Calculated properties

Formula & Case & Method & Remark & Result \\
\hline
amorphous Ga-Zn oxide (Ga:Zn = 5:1) & Ga atom (bonded to 4 O and 1 H; to 4 O without the defect; 2.08 Å from the defect) at an O vacancy holding one H (charge -1; as H on metal; the missing O was bonded to 2 Ga and 2 Zn; nearest metals Zn at 1.6 Å, Ga at 1.8 Å, Ga at 2.1 Å, Zn at 2.2 Å and Ga at 3.2 Å) & HSE06 on r²SCAN geometries & such values missed their lab check; a learned potential made the glass; metals trap two of the electrons & quadrupole interaction constant C_Q of the ⁷¹Ga nucleus 15.2 MHz \\
amorphous In-Ga oxide (In:Ga = 1:2) & Ga atom (bonded to 4 O; 3.79 Å from the defect) at interstitial H (charge -1; as H on metal; nearest metals In at 1.8 Å, Ga at 2.3 Å, Ga at 2.5 Å, In at 3.0 Å and In at 3.1 Å) & DFT-r2SCAN & such values missed their lab check; a learned potential made the glass; usually not the lowest form at this charge & quadrupole interaction constant C_Q of the ⁷¹Ga nucleus -15.8 MHz; electric field gradient asymmetry parameter 0.17 \\
amorphous InGaZnO_x (In/Ga/Zn molar ratio 1/4/1) & Ga atom (neighbours O at 1.86, 1.96, 2.01 and 2.03 Å; H at 1.57 Å; nearest metal Ga at 2.90 Å; 1.57 Å from the defect) at an O vacancy with one H 2.6 Å away (charge -1; as H on metal; the missing O was bonded to 1 In and 2 Ga; the metals nearest to the vacant site are Ga at 1.4 Å, In at 1.9 Å, Ga at 2.1 Å, Zn at 3.1 Å and Ga at 3.4 Å) & HSE06 on r²SCAN geometries & such values missed their lab check; a learned potential made the glass; metals trap two of the electrons, and in HSE06 such forms are almost never as stable as charge +1 & quadrupole interaction constant C_Q of the ⁷¹Ga nucleus -27.3 MHz; electric field gradient asymmetry parameter 0.71 \\
amorphous InGaZnO_x (In/Ga/Zn molar ratio 2/1/3) & Ga atom (neighbours O at 1.84, 1.87 and 1.88 Å; H at 1.55 Å; nearest metal Zn at 3.04 Å; 1.55 Å from the defect) at interstitial H (charge -1; as H on metal; nearest metals Ga at 1.6 Å, Zn at 1.9 Å, Zn at 3.1 Å, In at 3.2 Å and In at 3.3 Å) & HSE06 on r²SCAN geometries & such values missed their lab check; a learned potential made the glass; usually not the lowest form at this charge; includes a lasting rearrangement of the glass & quadrupole interaction constant C_Q of the ⁷¹Ga nucleus -16.8 MHz; electric field gradient asymmetry parameter 0.15 \\
amorphous In-Ga oxide (In:Ga = 1:5) & Ga atom (bonded to 5 O; 3.28 Å from the defect) at an O vacancy with one H 2.8 Å away (charge -1; as H on metal; the missing O was bonded to 3 Ga; the metals nearest to the vacant site are Ga at 1.5 Å, Ga at 1.7 Å, Ga at 2.2 Å, Ga at 3.2 Å and Ga at 3.3 Å) & LAK on r²SCAN geometries & such values missed their lab check; a learned potential made the glass; metals trap two of the electrons, and in HSE06 such forms are almost never as stable as charge +1 & quadrupole interaction constant C_Q of the ⁷¹Ga nucleus -15.8 MHz \\
amorphous In-Ga-Zn oxide (In:Ga:Zn = 2:3:1) & Ga atom (bonded to 4 O at 1.84 to 1.92 Å) (the higher in coupling of 2 such), defect-free, quenched sample 6 & HSE06 on r²SCAN geometries & such values missed their lab check; a learned potential made the glass & quadrupole interaction constant C_Q of the ⁷¹Ga nucleus 22.8 MHz \\
amorphous-phase Ga$_{2}$O$_{3}$ & Ga atom (bonded to 5 O; 3.57 Å from the defect) at an O vacancy holding one H (charge +1; as H on metal; the missing O was bonded to 3 Ga; nearest metals Ga at 1.6 Å, Ga at 2.8 Å, Ga at 3.0 Å, Ga at 3.1 Å and Ga at 3.3 Å) & DFT-r2SCAN & such values missed their lab check; a learned potential made the glass & quadrupole interaction constant C_Q of the ⁷¹Ga nucleus 10.8 MHz; electric field gradient asymmetry parameter 0.69 \\
amorphous In-Ga oxide (In:Ga = 3:1) & Ga atom (bonded to 5 O at 1.88 to 1.99 Å), defect-free, quenched sample 8 & HSE06 on r²SCAN geometries & such values missed their lab check; a learned potential made the glass; the sign means little, as η is near 1 & quadrupole interaction constant C_Q of the ⁷¹Ga nucleus 14.5 MHz \\
amorphous InGaZnO_x (In/Ga/Zn molar ratio 3/2/1) & Ga atom (bonded to 4 O at 1.87 to 1.93 Å), quenched, defect-free, sample ID 4 & DFT-r2SCAN & such values missed their lab check; a learned potential made the glass & quadrupole interaction constant C_Q of the ⁷¹Ga nucleus 12.0 MHz; electric field gradient asymmetry parameter 0.19 \\
a-GaZnO (Ga:Zn = 2:1) & Ga atom (bonded to 4 O at 1.81 to 1.88 Å) (the higher in coupling of 2 such), quenched, defect-free, sample ID 5 & HSE06 on r²SCAN geometries & such values missed their lab check; a learned potential made the glass; the sign means little, as η is near 1 & quadrupole interaction constant C_Q of the ⁷¹Ga nucleus 14.9 MHz \\
amorphous Ga-Zn oxide (Ga:Zn = 1:1) & Ga atom (bonded to 4 O; 3.28 Å from the defect) at interstitial H (charge -1; as H on metal; nearest metals Zn at 1.6 Å, Zn at 1.8 Å, Ga at 2.9 Å, Zn at 3.2 Å and Zn at 3.3 Å) & HSE06 on r²SCAN geometries & such values missed their lab check; a learned potential made the glass; usually not the lowest form at this charge; the sign means little, as η is near 1 & quadrupole interaction constant C_Q of the ⁷¹Ga nucleus 14.8 MHz \\
amorphous InGaZnO4 of low density (5.53 g/cm³) & Ga atom (bonded to 4 O; 2.26 Å from the defect) at interstitial H (charge +1; as a hydroxyl; nearest metals Ga at 2.3 Å, Zn at 2.3 Å, Zn at 2.7 Å, Ga at 2.8 Å and In at 3.0 Å) & LAK on r²SCAN geometries & such values missed their lab check; a learned potential made the glass & quadrupole interaction constant C_Q of the ⁷¹Ga nucleus 21.2 MHz \\